According to DFT-HSE06, a Na-for-Zn substitution paired with a Na-for-Zn substitution (NaZn–NaZn) in wurtzite OZn [P6₃mc] (charge -1, spin 1/2, about Cs symmetry, nucleus: Na with 4 O at 2.14 to 2.27 Å, part of the defect, 2.27 Å from the atom with the most spin) has a quadrupole coupling eQVzz/h of ²³Na of 5.38 MHz, a field-gradient asymmetry η of 0.22, a net spin on the atom (in its Voronoi cell) of 0.006 electrons, a net s spin on the atom (in its PAW sphere) of -0.001 electrons and a net p spin on the atom (in its PAW sphere) of 0.002 electrons.